Calculated properties

orthorhombic Na<sub>2</sub>LiBiO<sub>4</sub> (Fmmm) was studied in HSE06, where its theoretical band gap equals 2.41 eV.

A (10-10)-oriented surface of hexagonal Sc<sub>3</sub>FeGa<sub>3</sub>Sn<sub>2</sub> (P-62m) (18.0 Å film) was studied in BEEF-vdW, where its density of states within about 0.2 eV of the Fermi level equals 0.486 states/eV per atom.

Within HSE06, a (11-20)-oriented surface of trigonal MgPb<sub>2</sub>SSe<sub>2</sub> (P3m1) (8.2 Å film) is found to have a theoretical smallest direct gap of 2.405 eV.

The neutral Ge vacancy (VGe) (next to 4 Sn) in monoclinic ordered Sn<sub>0.5</sub>Ge<sub>0.25</sub>Si<sub>0.25</sub> (Cm) (24-atom cell) was studied in r2SCAN, where its density of states within about 0.4 eV of the Fermi level equals 0.191 states/eV per atom.

Within HSE06, a (010)-oriented surface of orthorhombic CsPdCl<sub>3</sub> (Ibam) (13.6 Å film) is found to have a mean distance to the nearest neighbour of 2.535 Å, a distance between the film's outermost nuclei of 12.53 Å and a shortest distance between two atoms of 2.275 Å.

A neutral Nb vacancy in La2Nb2O5S2 (I4/mmm) (33-atom cell) was studied in HSE06, where its density of states within about 0.4 eV of the Fermi level equals 0.042 states/eV per atom.

Within PBEsol, a (010)-oriented surface of orthorhombic FeSb<sub>2</sub> (Pnnm) (9.7 Å film) is found to have a mean distance to the nearest neighbour of 2.523 Å, a distance between the film's outermost nuclei of 8.488 Å and a shortest distance between two atoms of 2.508 Å.

tetragonal K<sub>5</sub>PdAgO<sub>2</sub> (P4/mmm) was studied in r2SCAN, where its volume equals 29.0 Å³/atom.

Within SG4, orthorhombic PdAu<sub>2</sub>In<sub>6</sub> (Immm) is found to have a density of states within about 0.2 eV of the Fermi level of 0.325 states/eV per atom.

The neutral W vacancy (VW) (next to 3 S and 3 Se) in monoclinic ordered W<sub>0.4</sub>Mo<sub>0.6</sub>S<sub>1.2</sub>Se<sub>0.8</sub> (Cm) (30-atom cell, from the pure elements) was studied in PET-OMat-S+D3(BJ) (machine-learned potential), where its formation energy equals 5.24 eV.

Within r2SCAN+D3(BJ)-ATM, Sr2OTe (Cmcm) is found to have a formation energy of -2.46 eV/atom.

A (001)-oriented surface of tetragonal K<sub>2</sub>ZnF<sub>4</sub> (I4/mmm) (13.0 Å film) was studied in HSE06, where its ionization energy equals 6.99 eV.

trigonal AsP<sub>2</sub>S<sub>6</sub> (P-31m) was studied in vdW-DF3-opt1, where its density of states within about 0.4 eV of the Fermi level equals 0.345 states/eV per atom and its energy of mixing from AsS2 and PS2 in the P-3m1 structure equals -14.74 meV/atom.

Cl substituting for O (ClO) (next to 1 Nb) in orthorhombic ZrNbO<sub>4</sub>F (P222<sub>1</sub>) (1 in 16) was studied in PBEsol, where its substitution energy equals 2.50 eV.

tetragonal La<sub>3</sub>Ag<sub>2</sub>Zn (P4/mmm) was studied in vdW-DF2, where its density of states within about 0.2 eV of the Fermi level equals 1.091 states/eV per atom.

Within r2SCAN, a (110)-oriented surface of tetragonal FeCo<sub>5</sub> (P4/mmm) (3.5 Å film) is found to have a work function of 4.48 eV.

Within r2SCAN-L, Sn substituting for Nb (4-fold site) in Nb3Si2 (P4/mbm) (1 in 18) is found to have a substitution energy of 2.19 eV.

tetragonal Hf<sub>4</sub>NbC<sub>2</sub>N<sub>3</sub> (I4mm) was studied in PBEsol, where its lowest optical phonon at the zone centre (negative if imaginary) equals 89.37 cm⁻¹.

double perovskite La<sub>2</sub>NiPtO<sub>6</sub> was studied in HISS, where its theoretical widest gap near the Fermi level equals 4.417 eV, its theoretical gap between filled and empty levels equals 4.417 eV and its largest spin moment on one atom equals 1.752 μB.

The neutral As vacancy (VAs) (site 1 of 2) in trigonal ordered AlAs<sub>0.5</sub>Sb<sub>0.5</sub> (P3m1) (32-atom cell) was studied in rev-vdW-DF2 (remark: doubtful: the moment doesn't fit the electron count, so bands are partly filled on this k-mesh), where its net spin moment of the cell equals 0.752 μB and its largest spin moment on one atom equals 0.037 μB.

Within HSE06, a (010)-oriented surface of monoclinic Pb<sub>3</sub>SnS<sub>4</sub> (P2<sub>1</sub>/m) (6.2 Å film) is found to have a surface energy of 0.38 J/m2.

Within PBEsol, a neutral Bi-on-Sr antisite defect (BiSr) (3-fold site) in tetragonal Sr<sub>8</sub>PtBi<sub>5</sub> (I-4) (28-atom cell, from the pure elements) is found to have a formation energy of 1.46 eV.

Within rVV10, a (100)-oriented surface of monoclinic B<sub>5</sub>P<sub>2</sub>AsSb<sub>2</sub> (C2) (15.3 Å film) is found to have an electron affinity of 4.54 eV.

rhombohedral BaSb<sub>2</sub>Al<sub>2</sub>O<sub>7</sub> (R32) was studied in HSE06, where its formation energy equals -2.45 eV/atom.